First-principles data

Ru₅Cu₂Ni (R3̄m) by MACE-MPA-0 (machine-learned potential) => volume 13.1 Å³ per atom
ScHfIn₄ (F4̄3m) by r²SCAN => calculated band gap 0.00 eV